Simulation summary

r2SCAN+rVV10 run on Cs2HgZn2Se4 (No. 12) finished: average Bader volume of Cs = 36.7 Å3, average Bader volume of Hg = 23.7 Å3, average Bader volume of Zn = 14.4 Å3, average Bader volume of Se = 33.8 Å3
r2SCAN run on LaPdAuZn (No. 160) finished: average Bader volume of La = 22.1 Å3, average Bader volume of Pd = 22.6 Å3, average Bader volume of Au = 25.8 Å3, average Bader volume of Zn = 15.3 Å3
r2SCAN run on V2NiRu (P4/mmm) finished: average Bader volume of V = 9.9 Å3, average Bader volume of Ni = 13.2 Å3, average Bader volume of Ru = 17.3 Å3
r2SCAN+rVV10 run on Tl6TeS2 (No. 157) finished: average Bader volume of Tl = 30.4 Å3, average Bader volume of Te = 38.9 Å3, average Bader volume of S = 27.5 Å3
r2SCAN run on BaPd2Ge (No. 59) finished: average Bader volume of Ba = 28.4 Å3, average Bader volume of Pd = 22.4 Å3, average Bader volume of Ge = 21.4 Å3
r2SCAN run on CaPt2AlSi (No. 119) finished: average Bader volume of Ca = 13.3 Å3, average Bader volume of Pt = 29.5 Å3, average Bader volume of Al = 6.1 Å3, average Bader volume of Si = 12.9 Å3
r2SCAN run on K2Cd(SeO3)2 (No. 166) finished: average Bader volume of K = 19.0 Å3, average Bader volume of Cd = 14.4 Å3, average Bader volume of Se = 15.2 Å3, average Bader volume of O = 15.7 Å3
r2SCAN+U run on Mg2FeTa2O8 (No. 15) finished: average Bader volume of Mg = 4.7 Å3, average Bader volume of Fe = 9.6 Å3, average Bader volume of Ta = 9.4 Å3, average Bader volume of O = 13.6 Å3
r2SCAN run on ScTiGa6 (No. 123) finished: average Bader volume of Sc = 11.0 Å3, average Bader volume of Ti = 11.3 Å3, average Bader volume of Ga = 17.7 Å3
r2SCAN run on Sr2AgGa2 (No. 12) finished: average Bader volume of Sr = 21.7 Å3, average Bader volume of Ag = 29.0 Å3, average Bader volume of Ga = 32.5 Å3
r2SCAN run on HfFe2Si2 (No. 139) finished: average Bader volume of Hf = 13.7 Å3, average Bader volume of Fe = 12.1 Å3, average Bader volume of Si = 16.1 Å3
r2SCAN+rVV10 run on Tb5C2Br9 (No. 14) finished: average Bader volume of Tb = 16.6 Å3, average Bader volume of C = 14.9 Å3, average Bader volume of Br = 37.4 Å3
r2SCAN run on Ti4Mn3Cu (No. 47) finished: average Bader volume of Ti = 11.2 Å3, average Bader volume of Mn = 17.8 Å3, average Bader volume of Cu = 17.6 Å3
r2SCAN+U+rVV10 run on PbMnH2Cl8 (C2/m) finished: average Bader volume of Pb = 25.1 Å3, average Bader volume of Mn = 8.3 Å3, average Bader volume of H = 2.9 Å3, average Bader volume of Cl = 29.3 Å3
r2SCAN run on GaAs3O9 (Cc) finished: average Bader volume of Ga = 6.9 Å3, average Bader volume of As = 8.0 Å3, average Bader volume of O = 15.7 Å3
r2SCAN run on Nb5Se4 (No. 87) finished: average Bader volume of Nb = 15.2 Å3, average Bader volume of Se = 23.6 Å3
r2SCAN run on Y2Pd3ZnAl4 (No. 115) finished: average Bader volume of Y = 16.2 Å3, average Bader volume of Pd = 30.3 Å3, average Bader volume of Zn = 20.2 Å3, average Bader volume of Al = 10.1 Å3
r2SCAN run on Tb3Ga5 (No. 62) finished: average Bader volume of Tb = 18.4 Å3, average Bader volume of Ga = 22.7 Å3
r2SCAN run on NaCm(SeO4)2 (No. 2) finished: average Bader volume of Na = 9.2 Å3, average QTAIM atomic volume of Cm = 16.5 Å3, average Bader volume of Se = 8.1 Å3, average Bader volume of O = 15.6 Å3
r2SCAN run on YNbB4 (No. 71) finished: average Bader volume of Y = 11.8 Å3, average Bader volume of Nb = 13.2 Å3, average Bader volume of B = 9.4 Å3
r2SCAN run on SrNi4As2 (No. 166) finished: average Bader volume of Sr = 18.7 Å3, average Bader volume of Ni = 11.9 Å3, average Bader volume of As = 21.2 Å3
r2SCAN run on MoMnFe4 (No. 216) finished: average Bader volume of Mo = 16.2 Å3, average Bader volume of Mn = 12.1 Å3, average Bader volume of Fe = 12.1 Å3
r2SCAN run on SrIr2In8 (No. 55) finished: average Bader volume of Sr = 20.3 Å3, average Bader volume of Ir = 23.7 Å3, average Bader volume of In = 22.9 Å3
r2SCAN run on Ba4AuO (No. 88) finished: average Bader volume of Ba = 42.1 Å3, average Bader volume of Au = 52.9 Å3, average Bader volume of O = 19.7 Å3